Calculated properties

## CsPdS [C2/m, no. 12]
r²SCAN+rVV10 results
interband ε2 (3 eV): 1.7
interband ε2 (5 eV): 5.1

## YAl2Ge2 [P-3m1]
DFT (r2SCAN) results
interband ε2 (0.5 eV): 8.9
interband ε2 (0.75 eV): 17
interband ε2 (1 eV): 22
interband ε2 (1.25 eV): 13
interband ε2 (1.5 eV): 12
interband ε2 (2 eV): 13

## VWMo2 [Fm-3m, no. 225]
DFT (r2SCAN) results
interband ε2 (3 eV): 21
interband ε2 (5 eV): 20

## LaPdAg2In4 [R-3m, no. 166]
DFT (r2SCAN) results
interband ε2 (0.5 eV): 71
interband ε2 (0.75 eV): 38
interband ε2 (1 eV): 24
interband ε2 (1.25 eV): 24
interband ε2 (1.5 eV): 20
interband ε2 (2 eV): 23